DFT results

[DFT (r2SCAN)] MgBaTe2 in Pnma, no. 62: magnetic moment = 0.0 μ_B/atom
[DFT (r2SCAN)] Sc5Ge4 in P41212, no. 92: magnetic moment = 0.0 μ_B/atom
[r2SCAN+rVV10] BeKAs in P63/mmc, no. 194: magnetic moment = 0.0 μ_B/atom
[r2SCAN+rVV10] stibnite-type bismuth trisulfide: magnetic moment = 0.0 μ_B/atom
[r2SCAN+rVV10] La5Ge2Te2 in Cmce, no. 64: magnetic moment = 0.0 μ_B/atom
[r2SCAN+rVV10] MoTe2O7 in P-1, no. 2: magnetic moment = 0.0 μ_B/atom
[DFT (r2SCAN)] ThUPt2 in Pmmn: magnetic moment = 0.0 μ_B/atom
[r2SCAN+rVV10] cubic antiperovskite Sr3SiO in Pm-3m: magnetic moment = 0.0 μ_B/atom
[hybrid DFT (HSE06)] BSb in F-43m: magnetic moment = 0.0 μ_B/atom
[r2SCANh] NaDyCu6O8 in Pm-3 (remark: 4f moments left out): magnetic moment = 0.0 μ_B/atom
[DFT (PBEsol)] trimagnesium diantimonide in P31m, no. 157: magnetic moment = 0.0 μ_B/atom
[DFT (r2SCAN)] Zr8O3N9 in R-3, no. 148: magnetic moment = 0.0 μ_B/atom